formula & symmetry & system & method & remark & result & experiment \\
\hline
AlB3N4 & P-43m & +3% uniaxial strain along [111] & GFN1-xTB (tight binding) & - & volume 7 Å³ per atom & - \\
MnOF & Pnma, #62 & - & LDA+U & - & largest spin moment on one atom 3.820 μB & - \\
Mg2SnGeO6 & R3 & - & DFT-PBEsol & doubtful: it includes the strain energy of another functional's geometry & formation energy -2.2 eV per atom & - \\
CeNi$_4$Si & Cmmm, #65 & +0.75% biaxial strain parallel to (001) & SevenNet-l3i5 (machine-learned potential) & - & energy relative to the unstrained cell 1.034 meV/atom; mean in-plane stress, positive in tension 1.592 GPa & - \\
Y$_2$CrMnO$_6$ & P$\bar{6}$m2, #187 & +2.4% (10$\bar{1}$0) biaxial strain, out-of-plane dimension fixed & DFT-PBE & - & magnetic moment 0.7 μB per atom & - \\
SnGeBi4Te8 & - & sheet & DFT-PBE & - & ionization energy 4.1 eV & - \\
chalcopyrite-type ZGP & - & - & mBJ & - & calculated smallest direct gap 2.105 eV & smallest direct gap 2.37 eV (chalcopyrite, 300 K, A transition, pseudodirect material) \\
Zr$_2$TiGeO$_8$ & Cm, #8 & +3% biaxial strain parallel to (100) & PBE0 & - & calculated smallest direct gap 5.757 eV & - \\
CrW$_3$CN$_3$ & P3m1, #156 & - & PET-OMat-S (machine-learned potential) & - & volume 10 Å³ per atom & - \\
Lu$_4$Ti$_3$O$_{12}$ & R$\bar{3}$, #148 & -2% biaxial strain parallel to (0001) & SevenNet-0+D3(BJ) (machine-learned potential) & - & energy relative to the unstrained cell 10.19 meV/atom; mean in-plane stress, positive in tension -7.419 GPa & - \\
LaBi2ScO6 & R3 & - & DFT-PBE & doubtful & hole mass (harmonic mean over directions) 2.314 m_e & - \\
Al$_2$AsSb & P4/mmm, #123 & at 2 gigapascals & DFT-r2SCAN & doubtful & mean Fermi velocity 6.141 10⁵ m/s & - \\
NiAs-type palladium monotelluride & - & - & LAK & - & density of states within about 0.2 eV of the Fermi level 0.507 states/eV per atom; mean Fermi velocity 5.660 10⁵ m/s & - \\
ScAl3O6 & Cm & -0.5% biaxial strain in the (100) plane & DFT-PBE & - & longest distance from Al to its first shell of neighbours 2.139 Å; strain normal to the (100) plane 0.399 % & - \\
Sc$_3$In$_2$N$_5$ & Immm, #71 & - & MACE-MPA-0 (machine-learned potential) & without LO-TO splitting & highest zone-center phonon 581 cm⁻¹ & - \\
Ba2TiZrO6 & P4/mmm & - & DFT-PBEsol & - & formation energy -3.3 eV per atom & - \\